compound	system	theory	remark	result
isolated neutral N–Si diatomic system	lowest electronic state found, relative to the separated-atom limit	scalar-relativistic CCSD(T)	not checked against measurements	interatomic potential at 0.9 Å 38.21 eV; interatomic potential at 1 Å 20.33 eV; interatomic potential at 1.1 Å 9.074 eV; interatomic potential at 1.2 Å 2.322 eV; interatomic potential at 1.3 Å -1.502 eV; interatomic potential at 1.4 Å -3.471 eV
isolated neutral He–Sc diatomic system	lowest electronic state found, relative to the separated-atom limit	scalar-relativistic MP2	not checked against measurements	interatomic potential at 2 Å 0.663 eV; interatomic potential at 2.2 Å 0.487 eV; interatomic potential at 2.4 Å 0.361 eV; interatomic potential at 2.6 Å 0.261 eV; interatomic potential at 2.8 Å 0.183 eV; interatomic potential at 3 Å 0.124 eV
isolated neutral Mg–Zn diatomic system	lowest electronic state found, relative to the separated-atom limit	scalar-relativistic PBE0	not checked against measurements	interatomic potential at 3 Å -0.027 eV
isolated neutral I–Tl diatomic system	lowest electronic state found, relative to the separated-atom limit	scalar-relativistic ωB97M-V	not checked against measurements	interatomic potential at 0.9 Å 588.6 eV; interatomic potential at 1 Å 373.4 eV; interatomic potential at 1.1 Å 239.0 eV
isolated neutral Al–Zr diatomic system	lowest electronic state found, relative to the separated-atom limit	scalar-relativistic r2SCAN	not checked against measurements; r2SCAN's free Zr atom has a configuration that isn't the lowest in CCSD(T)	interatomic potential at 1.5 Å 13.33 eV; interatomic potential at 1.6 Å 8.694 eV; interatomic potential at 1.8 Å 3.280 eV; interatomic potential at 2 Å 0.659 eV; interatomic potential at 2.2 Å -1.045 eV; interatomic potential at 2.4 Å -1.835 eV
an isolated pair of neutral Cr and Nb atoms	lowest electronic state found, relative to the separate atoms	scalar-relativistic LDA	not checked against measurements	interatomic potential at 1.2 Å 26.69 eV; interatomic potential at 1.3 Å 12.06 eV; interatomic potential at 1.4 Å 3.509 eV; interatomic potential at 1.5 Å -1.164 eV; interatomic potential at 1.6 Å -3.404 eV; interatomic potential at 1.8 Å -4.495 eV
isolated neutral C–Pb diatomic system	lowest electronic state found, relative to the separated-atom limit	scalar-relativistic MP2	not checked against measurements; lacks spin-orbit coupling, which matters here	interatomic potential at 0.8 Å 158.4 eV; interatomic potential at 0.9 Å 96.97 eV; interatomic potential at 1 Å 59.97 eV; interatomic potential at 1.1 Å 36.81 eV; interatomic potential at 1.2 Å 21.96 eV; interatomic potential at 1.3 Å 12.37 eV
isolated neutral C–Cu diatomic system	lowest electronic state found, relative to the separated-atom limit	scalar-relativistic MP2	not checked against measurements	interatomic potential at 0.125 Å 8463.8 eV; interatomic potential at 0.15 Å 6130.0 eV; interatomic potential at 0.2 Å 3476.3 eV; interatomic potential at 0.25 Å 2138.9 eV; interatomic potential at 0.3 Å 1410.8 eV; interatomic potential at 0.35 Å 982.5 eV
an isolated pair of neutral Rb and Ta atoms	lowest electronic state found, relative to the separate atoms	scalar-relativistic CCSD(T)	not checked against measurements; lacks spin-orbit coupling, which matters here; less sure, as one determinant describes the pair poorly	interatomic potential at 2 Å 4.398 eV; interatomic potential at 2.2 Å 2.132 eV
isolated neutral Fe–Br diatomic system	lowest electronic state found, relative to the separated-atom limit	scalar-relativistic Hartree-Fock	not checked against measurements	interatomic potential at 0.6 Å 834.3 eV; interatomic potential at 0.7 Å 492.8 eV; interatomic potential at 0.8 Å 296.5 eV; interatomic potential at 0.9 Å 181.1 eV; interatomic potential at 1 Å 113.9 eV; interatomic potential at 1.1 Å 72.89 eV
isolated neutral V–Zn diatomic system	lowest electronic state found, relative to the separated-atom limit	scalar-relativistic PBE0	not checked against measurements	interatomic potential at 2 Å 1.220 eV; interatomic potential at 2.2 Å 0.193 eV; interatomic potential at 2.4 Å -0.241 eV
isolated neutral Ar–Pb diatomic system	lowest electronic state found, relative to the separated-atom limit	scalar-relativistic LDA	not checked against measurements	interatomic potential at 0.7 Å 705.5 eV; interatomic potential at 0.8 Å 429.8 eV; interatomic potential at 0.9 Å 272.3 eV
an isolated pair of neutral Al atoms	lowest electronic state found, relative to the separate atoms	scalar-relativistic MP2	not checked against measurements	interatomic potential at 0.1 Å 12488.3 eV; interatomic potential at 0.125 Å 8770.0 eV; interatomic potential at 0.15 Å 6474.0 eV; interatomic potential at 0.2 Å 3829.9 eV; interatomic potential at 0.25 Å 2413.7 eV; interatomic potential at 0.3 Å 1602.1 eV
isolated neutral Kr–Cd diatomic system	lowest electronic state found, relative to the separated-atom limit	scalar-relativistic PBE0	not checked against measurements	interatomic potential at 2.2 Å 2.819 eV; interatomic potential at 2.4 Å 1.579 eV; interatomic potential at 2.6 Å 0.897 eV; interatomic potential at 2.8 Å 0.510 eV; interatomic potential at 3 Å 0.286 eV; interatomic potential at 3.25 Å 0.133 eV
an isolated pair of neutral Cl and Nb atoms	lowest electronic state found, relative to the separate atoms	scalar-relativistic CCSD(T)	not checked against measurements	interatomic potential at 0.8 Å 294.6 eV; interatomic potential at 0.9 Å 187.7 eV; interatomic potential at 1 Å 118.9 eV; interatomic potential at 1.1 Å 76.84 eV; interatomic potential at 1.2 Å 49.93 eV; interatomic potential at 1.3 Å 31.32 eV
isolated neutral Sr–Cd diatomic system	lowest electronic state found, relative to the separated-atom limit	scalar-relativistic PBE0	not checked against measurements	interatomic potential at 2.2 Å 4.003 eV; interatomic potential at 2.4 Å 2.448 eV; interatomic potential at 2.6 Å 1.469 eV; interatomic potential at 2.8 Å 0.785 eV; interatomic potential at 3 Å 0.373 eV; interatomic potential at 3.25 Å 0.090 eV
isolated neutral K–W diatomic system	lowest electronic state found, relative to the separated-atom limit	scalar-relativistic PBE0	not checked against measurements	interatomic potential at 0.3 Å 8079.0 eV; interatomic potential at 0.35 Å 5396.1 eV; interatomic potential at 0.4 Å 3714.9 eV; interatomic potential at 0.45 Å 2604.2 eV; interatomic potential at 0.5 Å 1867.4 eV; interatomic potential at 0.6 Å 1031.1 eV
an isolated pair of neutral B and Tl atoms	lowest electronic state found, relative to the separate atoms	scalar-relativistic Hartree-Fock	not checked against measurements	interatomic potential at 0.5 Å 677.3 eV; interatomic potential at 0.6 Å 392.1 eV; interatomic potential at 0.7 Å 230.5 eV
an isolated pair of neutral Ru atoms	lowest electronic state found, relative to the separate atoms	scalar-relativistic ωB97M-V	not checked against measurements	interatomic potential at 1.3 Å 36.03 eV; interatomic potential at 1.4 Å 19.18 eV; interatomic potential at 1.5 Å 9.207 eV; interatomic potential at 1.6 Å 3.513 eV; interatomic potential at 1.8 Å -0.956 eV; interatomic potential at 2 Å -1.595 eV
isolated neutral Kr–Ru diatomic system	lowest electronic state found, relative to the separated-atom limit	scalar-relativistic PBE0	not checked against measurements	interatomic potential at 1.4 Å 33.03 eV; interatomic potential at 1.5 Å 21.89 eV; interatomic potential at 1.6 Å 14.56 eV; interatomic potential at 1.8 Å 6.229 eV; interatomic potential at 2 Å 2.743 eV; interatomic potential at 2.2 Å 1.411 eV
isolated neutral Co–Se diatomic system	lowest electronic state found, relative to the separated-atom limit	scalar-relativistic r2SCAN	not checked against measurements	interatomic potential at 0.6 Å 814.1 eV; interatomic potential at 0.7 Å 474.2 eV; interatomic potential at 0.8 Å 281.0 eV
isolated neutral Ta–Tl diatomic system	lowest electronic state found, relative to the separated-atom limit	scalar-relativistic r2SCAN	not checked against measurements	interatomic potential at 0.45 Å 7791.6 eV; interatomic potential at 0.5 Å 5448.0 eV; interatomic potential at 0.6 Å 2788.2 eV; interatomic potential at 0.7 Å 1544.1 eV; interatomic potential at 0.8 Å 894.3 eV; interatomic potential at 0.9 Å 536.5 eV
isolated neutral Na–Al diatomic system	lowest electronic state found, relative to the separated-atom limit	scalar-relativistic ωB97M-V	not checked against measurements	interatomic potential at 2.4 Å -0.007 eV; interatomic potential at 2.6 Å -0.459 eV
an isolated pair of neutral Fe and Zr atoms	lowest electronic state found, relative to the separate atoms	scalar-relativistic r2SCAN	not checked against measurements	interatomic potential at 0.6 Å 944.8 eV; interatomic potential at 0.7 Å 526.3 eV; interatomic potential at 0.8 Å 289.1 eV